First-principles data

| Formula | Symmetry | System | Theory | Remark | Result |
|---|---|---|---|---|---|
| gaseous TiCl4(SMe2)⁺ | - | doublet, in loosely held pieces, cation of: tetrachloro(dimethyl sulfide)titanium | ωB97X-D3(BJ) | - | d_min(Ti–Cl) 2.127 angstrom; internuclear separation R(Ti–S) 4.018 angstrom |
| monoclinic HfO2 | P21/c | Bi on Hf's site, net spin 0 μB at charge +1 and 1 μB at charge 0 | HSE06 | one charge is never the lowest (negative U); such barriers missed their lab check, and real ones can be far lower | classical electron capture barrier at charge +1 from the configuration coordinate diagram 1.29 eV; electron capture barrier from Marcus theory (initial charge state +1) 1.40 eV |
| non-crystalline In–Ga–Zn oxide with [In]:[Ga]:[Zn] = 2:2:1 | - | Ga atom (bonded to 4 O at 1.82 to 1.91 Å) (the higher in coupling of 2 such), undefected host, quenched structure no. 6 | r2SCAN with semicore states | such values missed their lab check; a learned potential made the glass | ⁷¹Ga QCC (C_Q) 27.0 MHz |
| ionizing electron–W(PH3) collision yielding PH3⁺ + W + 2e in the gas phase | - | - | B2GP-PLYP-D3(BJ)//ωB97X-D3(BJ) | not checked against measurements; includes a large, rough spin-orbit shift; a ground state's spin is unsure; the neutral has a lower form | thermochemical reaction threshold ΔE(0 K) 10.74 eV |
| (101)-oriented α-cristobalite SiO2 with 4.9 single surface silanol groups per square nanometer | - | etch step (*O)Si(OH)3 + HF(g) → *OH + SiF(OH)3(g) (HF breaking the last Si-O back bond; once the site has reacted with 2 H2O), simulation cell of 1.63 nm² | HSE06-D3(BJ)//r2SCAN+rVV10 with a CCSD(T) cluster correction | r2SCAN+rVV10 missed its lab check on barriers | activation energy Ea with respect to the adsorbed reactant state 1.71 eV; ΔETS vs. isolated reactants 1.02 eV; reverse barrier from the adsorbed products 1.80 eV |
| adsorbate-free Cu(100) surface | - | ordered monolayer of the carboxylic acid C3H6O2 (R-COOH → RCOO* + ½ H2, R = ethyl), areal density 4.51 nm⁻², 2-molecule supercell | optB88-vdW on rev-vdW-DF2 geometries | this kind of calculation missed its lab check; such changes were mostly too negative; noisy by about 0.05 eV | coating-induced work function change -0.80 eV |
| IGZO | P2/m, #10 | interstitial O, Ga and Zn ordered in rows, charge -1, spin 1/2, about Cs symmetry, nucleus: O with 1 Ga at 1.96 Å and 3 In at 2.12 to 2.34 Å, 4.45 Å from the atom with the most spin | r2SCAN on HSE06 geometries | this charge is never the stable one; the state is in doubt | nuclear quadrupole coupling constant of ¹⁷O 1.34 MHz; local spin population from Voronoi analysis 0.072 electrons |
| silicon | - | substitutional Be impurity, minimum-energy configuration at every charge state | DD-r2SCAN | - | (2-/-) charge transition level above the VBM 0.43 eV; dε(-1/-2)/dP, referenced to the VBM -5 meV/GPa; pressure dependence of the (-1/-2) level depth below EC, d(EC − ET)/dP -12 meV/GPa |
| ML GeSe (structure type: SnS) | - | at +2% strain along the armchair axis with the other axis held, uniform polarization reversal at fixed lattice | HSE06 on r2SCAN+rVV10 geometries | not checked against measurements; not at this method's own saddle | FE switching barrier height 431.91 meV per 4-atom cell |
| t-phase HfO2 (P42/nmc) with 6.25% Ca (cation-site basis) and 3.12% compensating O vacancies (O-site basis) | - | in-plane cell vectors of the polar phase's (001) plane scaled by +2% biaxial strain, own orientation of lowest energy, one special quasi-random Hf30Ca2O62 cell | r2SCAN | the same calculation in r2SCAN+rVV10 missed its lab check; the tetragonal cell is distorted, and is tetragonal only on average | orientationally averaged static dielectric constant, clamped cell 35.7; static relative permittivity perpendicular to the film plane, strain held fixed, 4-fold axis lying in the plane 41.2; ε_min^S (static, smallest principal value) 22.5; intermediate principal component of the static permittivity tensor (clamped) 32.4; largest principal static dielectric constant at fixed strain 52.2 |
| titanium monosilicide | Pnma, #62 | interstitial Si, most favourable hollow-site position identified, excluding dumbbell configurations | PBEsol + dilute-defect thermodynamics with r2SCAN vibrations | not checked against measurements | log10 of the equilibrium defect concentration per lattice site at 400 °C in the stoichiometric crystal -29.0; log10 ceq (per lattice site) at 400 °C, Si-rich by 0.2 at.% -19.1; log10 ceq (per lattice site) at 400 °C, Ti-rich by 0.2 at.% -39.3 |
| polar orthorhombic (Pca21) Hf0.5Zr0.5O2 with In on 12.5% of the cation sites and Nb on 12.5% of the cation sites | - | stress-free, one quasi-random Hf12Zr12In4Nb4O64 cell | r2SCAN+rVV10 | - | Z*(In), mean 3.69 e; Z*(Hf), mean 5.28 e; Z*(Zr), mean 5.37 e; Z*(Nb), mean 6.23 e; Z*(O), mean -2.62 e |
| dissociation of [CuF2(H2O)4] into [CuF2(OH)(H2O)]⁻, H⁺ and 2 H2O in water | - | - | PBE0-D3(BJ)/SMD//B3LYP-D4 with no outer waters and a literature proton hydration energy | the same calculation in ωB97M-V/SMD missed its lab check; the method's mean absolute error on like measurements is 4.1 log units | negative base-10 logarithm of the acid dissociation constant at 25 °C 9.6 |
| HfAl2O5 (amorphous) | - | reaction Al-O + HF → Al-F + H-O of one molecule with one Al-O bond, a single typical 1.82 Å bond between the attacked Al (bound to 5 O) and the leaving O (bound to 3 Al, angles to the bond 98° and 132°) | PBE0-D3(BJ) on r2SCAN+rVV10 geometries | the same calculation in r2SCAN+rVV10 missed its lab check on reaction energies; a learned potential made the glass; other bonds change too; the search is unsure in glasses with a metal; the molecule splits at another bond first; the attacked bond doesn't fully break | product-state energy with the free molecule plus empty glass as the zero of energy (negative = more stable) -0.22 eV |
| dissociative (e, 2e) ionisation of an isolated Sn(allyl) molecule into allyl⁺ and atomic tin | - | - | ωB97M-V//ωB97X-D3(BJ) | not checked against measurements; an atom's spin-orbit lowering may be too small | thermochemical reaction threshold ΔE(0 K) 10.01 eV |
| gas-phase formation of Zn(SiH3)Cl and HCl from ZnCl2 and SiH4 by silylation | - | - | transition-state theory with Eckart tunneling on PBE0-D3(BJ)//ωB97X-D3(BJ) | not checked against measurements | log10 rate constant (cm3 molecule-1 s-1, 100 °C, high-P limit) -30.0; log10 rate constant (cm3 molecule-1 s-1, 200 °C, high-P limit) -26.1; log10 rate constant (cm3 molecule-1 s-1, 300 °C, high-P limit) -23.5; log10 rate constant (cm3 molecule-1 s-1, 400 °C, high-P limit) -21.6 |
| reaction Rh(cod)(Cp)* + O* → Rh(cyclo[CH2CH2CHCHCH2CHCHCH])(Cp)* + OH* on Rh(111) precovered with 7.6 O per nm² | - | 1.57 nm² cell, cod: 1,5-cyclooctadiene | r2SCAN+rVV10//rev-vdW-DF2 | the same calculation in rev-vdW-DF2 missed its lab check on clean surfaces' barriers; the layer rearranges into a higher form than its reference, and a lower one may exist; the search may have missed a lower arrangement of the layer; the slab's lower magnetic state isn't used; the clean surface's cell may differ in width; it binds differently on the clean surface | transition-state energy relative to that on the clean surface, both referenced to the gas phase 0.76 eV |
| beta-Si3N4 | P63/m | O on N's site next to O on N's site, in its lowest form at each charge | HSE06 | the pair may not be bound; not checked against measurements | lowest eigenvalue of the elastic dipole tensor in charge state +2, with the Fermi level at the VBM (positive for lattice expansion) -3.6 eV; intermediate principal value of the elastic dipole tensor (positive = expansive) for charge state +2, Fermi level at the VBM -3.6 eV; largest principal value of the elastic dipole tensor in charge state +2 with the Fermi level at the VBM (positive for lattice expansion) -2.7 eV |
| O_i defect in amorphous In-Zn oxide, cation ratio In:Zn = 2:1 | - | at a site where it rests at charge 0 as a peroxide ion, with O bonded to In at 2.26 Å, In at 2.31 Å, In at 2.34 Å, and O bonded to In at 2.22 Å, In at 2.33 Å, Zn at 2.47 Å | HSE06 (relaxed in HSE06) | a learned potential made the glass; not checked against measurements, and a related check on crystals missed; one site in one model | (-/0) charge transition level below the CBM 0.28 eV; (2-/-) charge transition level below the CBM 1.05 eV; (2-/0) charge transition level above the VBM 1.36 eV; acceptor ionization energy (-/0) 1.75 eV; (2-/-) charge transition level above the VBM 0.98 eV |
| the reaction MoO2I2* → MoO2I* + I* on Mo(110) precovered with 8.9 C per nm² | - | 1.12 nm² cell | optB88-vdW//rev-vdW-DF2 | this method puts whole depositions too far uphill; the surface itself rearranges; the layer rearranges into a higher form than its reference, and a lower one may exist; it may split as it lands; the layer has a lower arrangement that the search missed; may include a further rebuilding of the surface; the products may have a lower form, or attract | reaction energy for separately adsorbed reactants and products 0.14 eV |
| bare NiAl (110) substrate | - | C atom (bonded to H and 2 C; one of 4 alike) of intact adsorbed benzotriazole, coverage = 1.08/nm2 | RPBE ΔSCF on r2SCAN+rVV10 geometries | its lab check passed, but had no case like this | binding energy of the C 1s photoemission line (zero at the Fermi level, calibrated using one measured line) 284.45 eV |
| O vacancy in the vicinity of the a-InGaZn4O7/a-HfO2 interface | - | 6.6 Å into the amorphous InGaZn4O7 from interface 2, total charge +1, reaction: H in the O vacancy → the vacancy + H on a nearby anion | HISS | one path at one site in one model; an end point may not be fully relaxed; the products have a lower arrangement; not checked against measurements | Ea,rev 1.02 eV |
| two-atom system of uncharged Ti and Ni in free space | - | lowest state found, E(AB) − E(A) − E(B) | scalar-relativistic MP2 | not checked against measurements; far from CCSD(T), as second order isn't enough | V(r = 1.2 Å) 16.03 eV; V(r = 1.3 Å) 6.506 eV; V(r = 1.4 Å) 1.081 eV; V(r = 1.5 Å) -0.308 eV; V(r = 1.6 Å) -3.140 eV |
| the aqueous cleavage of the Si-Si bond of Si(SiH3)(OH)2-SiH3 (a cluster model of silicon) by HF | - | 3 further explicit waters, etchant at 1 mol/L, associative path | ωB97M-V/SMD//B3LYP-D4 | this method missed its lab check | Gibbs free energy of association of the separated reactants into the reactant complex at 25 °C 19.7 kJ mol⁻¹; first transition-state Gibbs energy referenced to infinitely separated reactants (silicon–fluorine bond formation and 2 hydrogen transfers, 25 °C) 55.6 kJ mol⁻¹; Gibbs free energy of the intermediate (adduct) relative to the separated reactants at 25 °C 37.4 kJ mol⁻¹; relative Gibbs energy of TS2 at 25 °C (Si-Si bond cleavage and 2 H transfers, separated reactants = 0) 70.8 kJ mol⁻¹; relative Gibbs energy of the post-reaction complex (25 °C, separated reactants as zero) -116.5 kJ mol⁻¹ |
| Cs5Hg19 | I4/m | r2SCAN structure | HSE06 + Boltzmann transport with a constant mean free path | not checked against measurements | orbital MR (B ⊥ I, Bλ = 100 T nm, three-axis average) 5.5 %; orbital MR (B ⊥ I, Bλ = 1000 T nm, three-axis average) 86 %; ordinary (orbital) longitudinal magnetoresistance averaged over three axes at a field–mean-free-path product of 100 T nm 2.3 %; ordinary (orbital) longitudinal magnetoresistance averaged over three axes at a field–mean-free-path product of 1000 T nm 27 % |
| substitutional Hf on one Si site 4.5 Å below the Si-terminated CoSi2(111) surface | - | - | rev-vdW-DF2 | this method missed its lab check on pure metals; the thin clean slab is slightly more stable with its upper planes slid | E_sub (Hf replacing Si, solid Hf and Si as references) 0.36 eV; impurity segregation energy, E(this site) − E(same site type 6.1 Å deep) -0.01 eV |
| an isolated pair of neutral Li and Ca atoms | - | lowest electronic state found, head-on collision, by centre-of-mass energy | scalar-relativistic PBE0 | not checked against measurements | r_min at 1 eV 2.226 angstrom; r_min at 3 eV 1.741 angstrom; r_min at 10 eV 1.262 angstrom; r_min at 30 eV 0.958 angstrom; r_min at 100 eV 0.642 angstrom; r_min at 300 eV 0.4192 angstrom |
| antipolar orthorhombic (Pbca) HfO2 with Y on 18.8% of the cation sites and compensating vacancies on 4.69% of the O sites | - | stress-free, one quasi-random Hf26Y6O61 cell | PBEsol | not checked against measurements; a more distorted form of the stress-free antipolar phase is lower | calculated band-gap energy (counting any defect levels) 3.98 eV |
| C2H6 adsorbed on Si-terminated C49-TiSi2(021) (axes a < c < b) | - | - | rev-vdW-DF2 | this method missed its lab check on binding energies | adsorption free energy in the harmonic approximation at 200 °C and 10 Pa 0.73 eV; adsorption free energy in the harmonic approximation at 300 °C and 10 Pa 0.91 eV; adsorption free energy in the harmonic approximation at 400 °C and 10 Pa 1.09 eV |
| magnesium oxide | - | N atom occupying an O lattice site complexed with the Mg vacancy, minimum-energy configuration at every charge state | r2SCAN | not checked against measurements | (-/+) charge transition level above the VBM 1.09 eV; dε(+1/-1)/dP, referenced to the VBM -9 meV/GPa; pressure dependence of the (+1/-1) level depth below EC, d(EC − ET)/dP 70 meV/GPa |
| reaction Al(CH3)(Cp)* → Al(Cp)* + CH3* on Al-terminated γ-TiAl(110) | - | - | harmonic transition-state theory on optB88-vdW//rev-vdW-DF2 | the same calculation in rev-vdW-DF2 missed its lab check on barriers | log10 kf(200 °C) in s⁻¹ 12.2; log10 kf(300 °C) in s⁻¹ 12.2; log10 kf(400 °C) in s⁻¹ 12.3; log10(k_rev/s⁻¹) at 300 °C, per site at unit coverages 11.2 |
| [TiBr(OH)3(H2O)2] in aqueous solution | - | distorted coordination octahedron, total spin 0 | ωB97M-V/SMD//B3LYP-D4 with no outer waters | - | energy of the highest occupied molecular orbital -9.522 eV; LUMO energy (may be a diffuse state) 0.365 eV; implicit solvation energy -146.0 kJ mol⁻¹; magnitude of the dipole moment 12.03 D |